First-principles data

non-crystalline Ga₂O₃, Ga atom (bonded to 4 O; to 5 O without the defect; 2.13 Å from the defect) at an O vacancy (charge 0; the missing O was bonded to 3 Ga; nearest metals Ga at 1.7 Å, Ga at 1.7 Å, Ga at 2.1 Å, Ga at 3.1 Å and Ga at 3.2 Å) by r²SCAN (remark: not checked against measurements; a learned potential made the glass; with the core hole its sign may differ) -> Ga 1s binding energy shift in the initial-state approximation, relative to the Ga mean in the pristine film 0.12 eV, ΔEB(Ga 1s, initial state) with respect to the same site in the defect-free cell 0.60 eV
Cu [Fm-3m, no. 225], Ir randomly substituted for Cu, 12.0 per 100 lattice sites by r²SCAN on PBEsol geometries -> DOS at EF 0.39 states/(eV atom)
rutile SnO2 [P42/mnm], Cr on Sn's site, charge +2, spin 1, about C2v symmetry, nucleus: Sn with 6 O at 2.02 to 2.21 Å, 4.08 Å from the atom with the most spin, mean of 2 alike by DD-PBE0 on HSE06 geometries (remark: the isotropic part lacks core polarization) -> isotropic ¹¹⁹Sn hyperfine coupling constant A_iso 58.5 MHz, anisotropic part (A∥ − a)/2 of the ¹¹⁹Sn hyperfine interaction 2.90 MHz
amorphous In-Ga oxide (In:Ga = 1:2), Ga atom (bonded to 5 O; 3.39 Å from the defect) at an O vacancy (charge 0; the missing O was bonded to 2 In and 1 Ga; nearest metals Ga at 1.5 Å, In at 1.8 Å, In at 2.3 Å, Ga at 3.4 Å and Ga at 3.4 Å) by HSE06 on r²SCAN geometries (remark: such values missed their lab check; a learned potential made the glass) -> quadrupole interaction constant C_Q of the ⁷¹Ga nucleus 23.2 MHz
aqueous Si–Br bond breaking by H2O with HF as promoter in SiH₂(SiH₃)–Br (cluster model for Si following halogen-based etching), 3 further explicit waters, etchant at 1 mol/L, an alternative to the lowest path found, direct path with no adduct by ωB97M-V/SMD//B3LYP-D4 (remark: this method missed its lab check; rough, as a constrained structure stands in for a saddle) -> Gibbs free energy barrier at 25 °C (largest rise from the reactants or any preceding minimum) 32.6 kJ/mol
protonolysis reaction Ni(CH₂CHCH₂)₂(g) + HBr(g) → Ni(CH₂CHCH₂)Br(g) + CH₃CHCH₂(g) by ωB97M-V//ωB97X-D3(BJ) (remark: this method missed its lab check on activation energies) -> activation enthalpy at 298 K relative to the separated reactants on the singlet surface 25.8 kJ/mol
ordered Hf₀.₅Zr₀.₅O₂ [Pc, no. 7], La–Ti complex (LaHf–TiHf), polar orthorhombic phase, Hf and Zr in alternate (001) planes, charge 0, spin 1/2, about C1 symmetry by HSE (remark: a lower, rearranged state exists) -> total spin population on the Hf atoms -0.01 electrons, total spin population on the La atoms 0.01 electrons, total spin population on the O atoms 1.05 electrons, total spin population on the Ti atoms -0.04 electrons, total spin population on the Zr atoms -0.01 electrons
amorphous indium gallium zinc oxide with an atomic ratio of In:Ga:Zn = 5:1:6, O atom (bonded to 3 In and 1 Zn; 2.44 Å from the defect) at an O vacancy (charge 0; the missing O was bonded to 3 In and 1 Zn; nearest metals Zn at 1.6 Å, In at 2.1 Å, In at 2.3 Å, In at 2.8 Å and In at 2.9 Å) by r²SCAN (remark: such values missed their lab check; a learned potential made the glass) -> electric quadrupole coupling constant C_Q of the O-17 nucleus 2.59 MHz, electric-field-gradient (EFG) asymmetry η 0.83
reaction CuI* + H* → Cu* + HI* on Al-terminated θ-CuAl2(001) precovered with 19.2 H per nm², 1.46 nm² cell by harmonic transition-state theory on rev-vdW-DF2 (remark: this method missed its lab check on clean surfaces' barriers; the surface itself rearranges; the layer rearranges into a higher form than its reference, and a lower one may exist; the path's real top is probably higher; only an estimate, as no saddle converged) -> log10 of the backward rate constant in site⁻¹ s⁻¹ at 300 °C and unit coverages 8.2
HCl-induced Zr–O bond scission in Zr(OH)₃-OSi(OH)₃ (a cluster representing zirconium silicate) in water, 3 further explicit waters, etchant at 1 mol/L, its parts already together, a path on which the metal first binds the new group by ωB97M-V/SMD//B3LYP-D4 (remark: this method missed its lab check; includes the metal's uptake of water; the metal may hold too few waters; forms with a further bridge, which can be much lower, were left out) -> Gibbs free energy of TS2 (2 H transfers) relative to the separated reactants at 25 °C -37.1 kJ/mol
step WOF₄* + Si* → WOF₃* + SiF* on Si-terminated tetragonal WSi₂(112) at a pre-existing Si coverage of 14.5 per nm², 1.24 nm² cell by RPBE//rev-vdW-DF2 (remark: the surface itself rearranges; the layer rearranges into a higher form than its reference, and a lower one may exist; the search may have missed a lower arrangement of the layer; the clean surface was searched harder than the layer; it binds differently on the clean surface) -> TS energy shift, covered minus clean surface, gas-referenced 0.37 eV
Ta2Si [I4/mcm], free-standing 1.03 nm thick (100) film, 10 atomic layers, both faces Si-terminated, 300 K, current along [010] by RPBE on rescaled r²SCAN geometries (remark: not checked against measurements) -> ballistic conductance per unit width at E − EF = -0.2 eV 4.82 G₀/nm, ballistic conductance per unit width at E − EF = -0.1 eV 4.20 G₀/nm, ballistic conductance per unit width at E − EF = +0.1 eV 4.22 G₀/nm, ballistic conductance per unit width at E − EF = +0.2 eV 5.69 G₀/nm
the aqueous cleavage of the Hf-O bond of Hf(OH)3-OHf(OH)3 (a cluster model of HfO2) by F⁻, 6 further explicit waters, etchant at 1 mol/L, a path on which the metal first binds the new group by r²SCAN-D4/SMD//B3LYP-D4 (remark: this method missed its lab check; includes the metal's uptake of water; the metal may hold too few waters; forms with a further bridge, which can be much lower, were left out) -> G(reactant complex) − G(separated reactants) at 25 °C -115.9 kJ/mol, Gibbs free energy of the first transition state (Hf-F bond formation) relative to the separated reactants at 25 °C -86.7 kJ/mol, Gibbs energy with respect to the infinitely separated reactants of the intermediate with the bond intact and a new group other than water coordinated to the metal at 25 °C -140.5 kJ/mol, ΔG_TS2 relative to the free reactants (Hf-O breaking, T = 25 °C) -97.5 kJ/mol, free energy of the product complex with respect to the isolated reactants at 25 °C -132.3 kJ/mol
α-quartz O₂Si, Al–Sn complex (AlSi–SnSi), charge 0, C1 symmetry, local vibrational mode: the only one, mostly of atoms other than the defect's Al, in a phonon gap by r²SCAN (remark: its lab check passed, but had no case like this) -> ¹⁶O → ¹⁸O isotope shift of the harmonic frequency for an O atom 1.74 Å from the defect Al atom -37.9 1/cm
COOH adsorbed on the Mo(110) surface precovered with 1.7 × 10^14 C₆H₆/cm², 1.75 nm² cell by r²SCAN+rVV10//rev-vdW-DF2 (remark: the same calculation in rev-vdW-DF2 missed its lab check on clean surfaces; the clean surface's cell may differ in width) -> ΔE_ads relative to the clean surface (positive = weaker adsorption) 0.01 eV
GaN (wurtzite), Cr content 8.33% of cation sites, stress-free, one quasi-random Ga44Cr4N48 cell by LDA (remark: not checked against measurements) -> lattice constant a 3.154 angstrom, c-axis length 5.142 angstrom
m-HfO₂, Sn–N complex (Sn_Hf–Nᵢ), in its lowest form at each charge by HSE (remark: not checked against measurements) -> lowest principal elastic dipole moment at charge -1 and EF = Ev (positive sign: defect expands the lattice) -0.7 eV, middle of the three eigenvalues of the elastic dipole P, charge state q = -1, Fermi level pinned at the VBM, P > 0 for expansion 6.8 eV, maximum principal elastic dipole, charge -1, EF − E_VBM = 0 (positive for expansion) 10.7 eV
hydroxylated hexagonal La₂O₃(0001) (10.0 OH nm⁻²), reaction O-La(C5H5)2* + H2O → O-La(C5H5)(OH)* + CpH (co-reactant's ligand exchange; following O-H* + LaCp3 → O-La(C5H5)2* + CpH; the grafted La is bonded to one O and two OH of the surface), 1.20 nm² cell by r²SCAN+rVV10 (remark: the reference surface relaxed to a lower form; the surface rearranged as it relaxed) -> d(H–C) at the TS (bond formed) 1.31 angstrom, d(La–O) at the TS (bond formed) 2.48 angstrom, d(O–H) at the TS (bond cleaved) 1.35 angstrom, TS bond length r(La–C), shortest of 5 bonds broken in the reaction 3.15 angstrom, length of the longest of 5 scissile La–C bonds in the TS geometry 4.19 angstrom, lower bound on ν_imag at the transition state 815 1/cm
Pt(111)/Pca2_1-Hf₀.₅Zr₀.₅O₂(111)/Pt(111) junction in short circuit, 6 cation planes thick, ordered alloy, fcc Pt strained to fit the film, abrupt single-domain model, polarization counted from cubic fluorite, with 1/2 O added and 1/2 H added for each outermost cation at its top interface, polarized toward the top interface by r²SCAN+rVV10 (remark: not checked against measurements; an electrode reconstructed; an electrode reconstructed in the reference capacitor) -> top-interface n-type SBH change from its stoichiometric value 0.36 eV
Zr segregant at the N-terminated Mo(110)/TiN(111) coincidence interface, one solute atom per 0.98 nm², matched at 14:13 surface cells, rotated by 0.8°, TiN strained by 0.2% and -2.7% by RPBE (remark: the same calculation in r2SCAN missed its lab check; an idealized interface, with no sites tried inside the TiN; the fracture surfaces are metastable) -> solute-induced change in the work of separation per solute atom in the Rice-Wang model, solute on the TiN side after fracture (negative = embrittling) -2.58 eV
clean (110) face of InSb, reaction Zn(C2H5)2(g) → ZnC2H5* + C2H5* (dissociative adsorption; ZnC2H5 goes to the Sb atom and C2H5 to the In atom) at two bonded surface atoms (bare In and bare Sb), 1.80 nm² cell by HSE06-D3(BJ)//r²SCAN+rVV10 (remark: not checked against measurements) -> adsorption energy before reaction (negative if bound) -1.08 eV, product energy referenced to the separated reactants -1.29 eV
first transition state for breaking the Si-Ge bond between SiH(GeH₃)₂ and GeH₃ (SiGe cluster model) by OH⁻ in the presence of N(CH₃)₄⁺ in water, 3 further explicit waters, etchant at 1 mol/L, its parts already together, associative path; at this point: Si-O forms by ωB97M-V/SMD//B3LYP-D4 -> Si(central)–Ge(leaving) Wiberg index 0.98, IAO charge on the central Si atom 0.27 e, q_IAO(leaving Ge) 0.23 e, Wiberg bond index of the forming Si–O bond 0.14
F impurity at the Sigma 11 (113) symmetric tilt boundary about [1-10] in fcc Au, one solute atom per 0.71 nm² by RPBE (remark: only its sign in r2SCAN was checked against measurements) -> solute-induced change in the work of separation per solute atom in the Rice-Wang model, solute staying where cleavage leaves it (negative = embrittling) -0.74 eV
N-on-O substitutional defect near the amorphous SiO₂/amorphous InGaZnO₄ heterointerface, 0.8 Å into the amorphous InGaZnO4 from interface 1, at a site bonded to 1 Ga + 1 In + 1 Si, Fermi level at the VBM of amorphous InGaZnO4, against N2 molecules and O2 molecules by HSE (remark: one site in one model; not checked against measurements) -> formation energy (q = 0) 4.60 eV, formation energy (q = -1) 6.79 eV
hydroxylated monoclinic ZrO₂ (-111) facet with 4.5 μ-OH groups per nm², F atom (bonded to N; one of 3 alike) of intact adsorbed NF3, coverage 0.75 per nm² by r²SCAN on r²SCAN+rVV10 geometries (remark: at best metastable, as a reacted form is lower) -> Bader atomic charge q(F) in the electronic ground state -0.30 e
NNb₂ [P-31m, no. 162], La dissolved, rich limits set by the pure elements or spontaneous vacancies, ignoring other compounds by RPBE on r²SCAN geometries (remark: the same calculation in r2SCAN missed its lab check) -> Q (V_Nb mechanism, equilibrium, Nb-rich, from the most stable site) 5.34 eV, N-rich equilibrium activation enthalpy of diffusion via V_Nb, with its most stable site as the zero of energy 4.13 eV
β-Si3N4(0001) with 6.0 NH2 and 6.0 NH per nm², etch step (*N)2(*NH)Si(SH) + HF(g) + H2O(g) → (*N)2SiF(SH) + *NH2 + H2O(g) (HF breaking the Si-N back bond (to *NH), with H2O as the proton's relay), 1.50 nm² cell by transition-state theory on r²SCAN+rVV10 (remark: this method missed its lab check on barriers; a higher saddle may lie on the way; a proton is already shared or passed in the adsorbed state; the path runs on past a lower adduct; the products lie above the transition state) -> log10(k/s⁻¹) for barrier crossing from the adsorbed state at 25 °C -24.6, log10(k/s⁻¹) for barrier crossing from the adsorbed state at 250 °C -8.6, log10(k/s⁻¹) for barrier crossing from the adsorbed state at 600 °C -0.2
SiO₂ on polar 4H-SiC surfaces, Si atom (bonded to 3 C at 1.94 to 1.96 Å and 1 Si at 2.59 Å; 1.6 Å from the defect's centre; 0.5 Å into the 4H-SiC from the interface at the Si face (0001) of 4H-SiC) at an O vacancy with added F (charge -1; 0.8 Å into the amorphous SiO2 from the interface at the Si face (0001) of 4H-SiC) in a stack by PBEsol ΔSCF on HSE06 geometries (remark: atoms' shifts narrowly missed their lab check; one small model of the interface; the passivant doesn't stay bonded at the defect; the frozen core made Si's shifts 12% too large in test molecules) -> EB(Si 2p, with defect) − EB(Si 2p, same atom without defect) -0.88 eV, Si 2p core-level shift in the initial-state approximation, with respect to the same atom in the absence of the defect -0.49 eV, final-state component of the Si 2p CLS vs. the same atom in the defect-free cell -0.39 eV
amorphous In-Ga-Zn oxide (In:Ga:Zn = 1:3:2), O atom (bonded to 2 Ga and 1 Zn; 2.48 Å from the defect) at interstitial H (charge -1; as H on metal; nearest metals Zn at 1.6 Å, Ga at 1.9 Å, Ga at 2.7 Å, Zn at 2.7 Å and Zn at 3.6 Å) by HSE06 on r²SCAN geometries (remark: such values missed their lab check; a learned potential made the glass; usually not the lowest form at this charge) -> electric quadrupole coupling constant C_Q of the O-17 nucleus 4.14 MHz
HfN [Fm-3m, no. 225], in tension along [111], other stresses relaxed by r²SCAN -> ε_trans (⊥ load, ⊥ [1-10]) at ε_axial = +1% -0.3 %, ε_trans (⊥ load, ⊥ [1-10]) at ε_axial = +2.5% -0.7 %, ε_trans (⊥ load, ⊥ [1-10]) at ε_axial = +5% -1.4 %, ε_trans (⊥ load, ⊥ [1-10]) at ε_axial = +7.5% -2.0 %, ε_trans (⊥ load, ⊥ [1-10]) at ε_axial = +10% -2.6 %, ε_trans (⊥ load, ⊥ [1-10]) at ε_axial = +12.5% -3.0 %
inward diffusion of S at the Ru(0001) surface, 1.7 S atoms/nm², from its most stable site on the surface to that 2.15 to 4.3 Å deep by BEEF-vdW on rescaled rev-vdW-DF2 geometries (remark: not checked against measurements; the saddle leads to a state with a displaced host atom) -> overall activation energy (no ZPE) 6.45 eV
adsorbed TaBr₅ reacting with adsorbed Al to give adsorbed TaBr₄ plus adsorbed AlBr on the Al-terminated (110) surface of Al₃Ta precovered with 17.2 Al per nm², 1.4 nm² cell by rev-vdW-DF2 (remark: this method missed its lab check on clean surfaces' barriers; the saddle has no imaginary mode on a rigid slab) -> energy barrier measured from the isolated adsorbed reactants 0.23 eV